- nitrogen substituting for oxygen in amorphous InGaZnO4 with a low density of 4.75 g/cm³: r2SCAN meta-GGA (remark: a learned potential made the glass; not checked against measurements, and a related check on crystals missed; the sites that gave a value needn't be typical) standard deviation over sites of the reaction energy for filling the O vacancy from ½N2 (charge +2 when empty, -1 when filled, Fermi level at the CBM) 0.60 eV